DFT results

cubic ZrCaF₆ (space group Fm-3m); r2SCAN; ΔEf -4.1 eV atom⁻¹
triclinic Au₂Ca₅O₈ (space group P-1), spin-paired calculation; r2SCAN; ΔEf -2.2 eV atom⁻¹
tetragonal MoSi (space group P4/nmm); r2SCAN; ΔEf -0.4 eV atom⁻¹
orthorhombic ScMnN₂ (space group Pmmn); r2SCAN; ΔEf -1.3 eV atom⁻¹
triclinic HfInYTe₅ (space group P-1); r2SCAN+rVV10; ΔEf -0.9 eV atom⁻¹
triclinic NiCu₃O₅ (space group P-1); r2SCAN+U; ΔEf -0.8 eV atom⁻¹
cubic CuLiTe (space group F-43m); HSEsol; ΔEf -0.6 eV atom⁻¹
monoclinic Ga₅Cu₂O₂N (space group Cc); r2SCAN; ΔEf -0.8 eV atom⁻¹
tetragonal Al₂O₃ (space group I4/m); r2SCAN; ΔEf -3.1 eV atom⁻¹; vs measured: Al2O3 (corundum, R-3c): formation enthalpy -1670 kJ/mol (293 K)
tetragonal ZnCu₂As₂ (space group P-42₁m); r2SCAN+rVV10; ΔEf 0.0 eV atom⁻¹
trigonal PtSi₂P₄ (space group P-3); r2SCAN+rVV10; ΔEf -0.4 eV atom⁻¹
tetragonal ordered NbMoMn₄In₀.₅Al₀.₅Sn (space group P4/mmm); r2SCAN; ΔEf -0.1 eV atom⁻¹
AuZn2Bi (space group P4/nmm); r2SCAN+rVV10; ΔEf 0.0 eV atom⁻¹
monoclinic TiAlScO₅ (space group P2₁/c); r2SCAN; ΔEf -3.5 eV atom⁻¹
hexagonal RuZn₃O₅ (space group P6₃/mmc); r2SCAN; ΔEf -1.3 eV atom⁻¹
half-Heusler TiRhSb (space group F-43m); r2SCAN; ΔEf -0.9 eV atom⁻¹
tetragonal AuYF₆ (space group P422); r2SCAN; ΔEf -2.7 eV atom⁻¹
tetragonal TcSnBa₂O₆ (space group P4/mmm); HSE06; ΔEf -2.2 eV atom⁻¹
MoSi3 (space group Pmma); r2SCAN; ΔEf -0.2 eV atom⁻¹
orthorhombic HfAuNaO₃ (space group Imma); r2SCAN; ΔEf -2.3 eV atom⁻¹
trigonal AlGaNi₂S₅ (space group P-3m1); r2SCAN+rVV10; ΔEf -0.8 eV atom⁻¹
monoclinic VNb₂Se₆S₃ (space group P2₁/m); r2SCAN+D4; ΔEf -0.8 eV atom⁻¹
cubic Be₈Pd₇Mn (space group Pm-3m); r2SCAN; ΔEf -0.5 eV atom⁻¹
tetragonal Rh₈Mo (space group I4/mmm); r2SCAN; ΔEf -0.1 eV atom⁻¹